{"compound": "Au6In2Ga", "space_group": "P-3m1, trigonal", "method": "r2SCAN meta-GGA", "reflectance at 450 nm [%]": 60, "reflectance at 550 nm [%]": 53, "reflectance at 633 nm [%]": 60, "reflectance at 650 nm [%]": 62}
{"compound": "HfCo5B2", "space_group": "Immm, orthorhombic", "method": "r2SCAN meta-GGA", "magnetization [T]": 0.83, "spin polarization at EF [%]": -42}
{"compound": "RbGd2CuSeS3", "space_group": "Cmcm, orthorhombic", "method": "r2SCAN meta-GGA", "heat of formation [eV per atom]": -1.85}
{"compound": "CsHg(NO3)Cl2", "space_group": "P6_3/mmc, hexagonal", "method": "r²SCAN shifted to the HSE06 gap", "refractive index perpendicular to the c axis at 589 nm": 1.70, "index of refraction for c-polarized light (589 nm)": 1.76}